First-principles data

Q: What does LDA give for gallium on the zinc site (Ga(Zn)) (site 5 of 7) in Zn₇CdTe₈ in P3m1 (1 out of 21) (remark: doubtful: it includes the strain energy of another functional's geometry)?
A: The substitution energy is 1.1 eV.

Task: estimate the MVS result for scandium on the titanium site (Sc(Ti)) in NiCo₃Ti₂ in R3̄m (1 out of 8).
Answer: spin polarisation near the Fermi level -35.16 %, net spin moment of the cell 12.21 μB and largest spin moment on one atom 1.643 μB

Q: What does HISS give for V₂Te₃ in R3̄c?
A: The largest spin moment on one atom is 2.469 μB.

Q: What does r2SCAN give for Ti₅NbC₆ in C2/m?
A: The energy of formation is -1.0 eV per atom.

Task: estimate the r2SCAN+SOC result for Nb12Al13Co in P1 (middle pair).
Answer: density of states within about 0.4 eV of the Fermi level 0.530 states/eV per atom

Q: What does r2SCAN give for VInMgCl₆(112̄0) surface in P312 (6.3-Å-thick slab)?
A: The mean distance to the nearest neighbour is 2.354 Å, the distance between the film's outermost nuclei is 5.863 Å and the shortest distance between two atoms is 2.212 Å.

Q: What does optB88-vdW give for bismuth on the tin site (Bi(Sn)) (5-fold site) in Sn₂Rh₂Sr in Cmme (1 out of 12) (remark: doubtful: it includes the strain energy of another functional's geometry)?
A: The substitution energy is 0.7 eV.

Task: estimate the vdW-DF result for a neutral Ge-on-Ru antisite in LaNiRuGe2 in I-4m2 (25-atom cell, from the pure elements) (remark: doubtful: it includes the strain energy of another functional's geometry).
Answer: defect formation energy 1.3 eV